Calculated properties

compound & space group & theory & result \\
\hline
B2Al2PAs3 & Cm & r²SCAN & mean distance from Al to its 4 nearest neighbours 2.357 Å \\
Al3GaS6 & P1 & r²SCAN & mean distance from Al to its 4 nearest neighbours 2.268 Å \\
InAlS2 & C2 & GGA-PBEsol & mean distance from Al to its 4 nearest neighbours 2.265 Å \\
Ca4AlCo3O10 & Cm & r²SCAN & mean distance from Al to its 4 nearest neighbours 1.772 Å; mean distance from Co to its 4 nearest neighbours 1.883 Å \\
MnScAlS2Se2 & P1 & HSE & mean distance from Al to its 4 nearest neighbours 2.322 Å \\
ScAl3GeO8 & Cm & r²SCAN & mean distance from Al to its 4 nearest neighbours 1.818 Å; mean distance from Sc to its 4 nearest neighbours 2.043 Å \\
Al3GaP2AsSb & Pmm2 & HSE & mean distance from Al to its 4 nearest neighbours 2.479 Å \\
InAlSe3 & Cc & r²SCAN & mean distance from Al to its 4 nearest neighbours 2.415 Å \\